[r2SCAN+rVV10] Cs₂CuBr₇ (cesium copper bromide) (I4/mmm, no. 139): convex hull distance ΔE_hull = 11 meV/atom, crystal binding energy relative to isolated atoms = 2.60 eV/atom, density ρ = 4.37 g/cm³
[DFT-r2SCAN] Ba₂Pd₃Au intermetallic (R-3m, no. 166): density of states at the Fermi energy including spin-orbit interaction = 0.58 per eV per atom
[r2SCAN+U shifted to the HSE06 gap] Mg₃FeAl₁₂Si₄O₃₆B₄ (Pm, no. 6): threshold energy for direct absorption of 1 per micrometer = 6.28 eV, computed optical absorption onset relative to E_g = 2.34 eV, threshold energy for direct absorption of 10 per micrometer = 7.77 eV, direct optical absorption coefficient α at λ = 589 nm = 0.00 per μm, ideal solar cell efficiency for a 0.5 μm thick absorber with direct absorption only = 0.0 %
[DFT-r2SCAN] Ca₃Cu₂Zn intermetallic (P4/mmm, no. 123): intraband plasma frequency = 5.87 eV, r.m.s. Fermi speed = 6.16 ×10⁵ m/s, ρλ = 10.1 ×10⁻¹⁶ Ω m², ħω_p,min = 5.85 eV, plasma frequency along the direction where it is highest = 5.93 eV, resistivity scaling figure of merit ρλ for the best axis = 10.1 ×10⁻¹⁶ Ω m²
[r2SCAN+rVV10] Sb₃Te₂Se₂ (C2/m, no. 12): d_NN(Sb–Se) = 2.84 angstrom, d_NN(Sb–Te) = 2.96 angstrom
[r2SCAN+U] ZnMoF₆ (zinc molybdenum fluoride) (P-31c, no. 163): ΔE to next VB (same spin) = 0.00 eV
[DFT-r2SCAN] Ni₁₃Rh₂ intermetallic (P-1, no. 2): net spin moment = 0.78 μB per atom
[DFT-r2SCAN] SrPd2GaAl (P4/nmm): volume per atom = 20.0 Å3/atom
[DFT-r2SCAN] NiCu₂Al₃ intermetallic (Cmmm, no. 65): electric field gradient (EFG) V_zz at nickel nuclei = 0.90 ×10²¹ V/m², asymmetry parameter η of the Ni EFG tensor = 0.49, magnitude of the Ni quadrupole coupling constant = 3.51 MHz, frequency of the uppermost Ni NQR line = 1.82 MHz, electric field gradient (EFG) V_zz at copper nuclei = -1.41 ×10²¹ V/m², asymmetry parameter η of the Cu EFG tensor = 0.68
[r2SCAN+rVV10] Sc12Os3Br16 (P-1): convex hull distance ΔE_hull = 32 meV/atom, crystal binding energy relative to isolated atoms = 4.74 eV/atom, density ρ = 4.60 g/cm³, E_form (SOC) = -1.513 eV/atom
[DFT-r2SCAN] Sr₃Pd₃Ga₈ intermetallic (Immm, no. 71): unscreened free-carrier plasma energy ħω_p = 3.54 eV, smallest principal Drude plasma energy ħω_p = 3.27 eV, position of the lowest plasmon resonance = 12.98 eV, plasmonic quality factor −ε_1/ε_2 at 633 nm = 0.09, solar absorptance of an opaque sample = 41 %, light transmittance τ_v of a 10 nm layer = 20 %
[r2SCAN shifted to the HSE06 gap] Ag₂SrGeSe₂S₂ (C2, no. 5): refractive index at 589 nm normal to the bc plane = 2.58, n (E ∥ b, λ = 589 nm) = 2.83, refractive index n_c at 589 nm = 2.86